Simulation summary

A neutral titanium self-interstitial in tetragonal barium metatitanate (40-atom supercell at -1% (001) epitaxial strain) was studied in PBE, where its largest shift of a host atom equals 0.572 Å.
A neutral mercury self-interstitial in Hg3Zn3Se5Te (P3m1) (36-atom simulation cell) was studied in PBEsol, where its largest shift of a host atom equals 1.662 Å.
Within r2SCAN, the neutral hydrogen interstitial in Zr2TaC2N (I4/mmm) (30-atom simulation cell) is found to have a largest shift of a host atom of 0.083 Å.
A neutral N interstitial in WMo3N4 (P-6m2) (32-atom cell) was studied in r2SCAN, where its largest shift of a host atom equals 0.490 Å.
The neutral hydrogen interstitial in InGa7Se8 (P3m1) (48-atom simulation cell) was studied in PBE+D3(BJ), where its largest shift of a host atom equals 0.397 Å.
The neutral hydrogen interstitial in zirconium titanate (I4_1/a) (24-atom simulation cell) was studied in PBEsol, where its largest shift of a host atom equals 0.265 Å.
Within PBEsol, the neutral hydrogen interstitial in aluminium antimonide (P3m1) (36-atom supercell at +0.8% (0001) epitaxial strain) is found to have a largest shift of a host atom of 0.676 Å.
Within PBEsol, a neutral O vacancy (next to 1 Nb) in NbPO5 (P4/nmm) (28-atom cell) is found to have a largest shift of a host atom of 0.331 Å.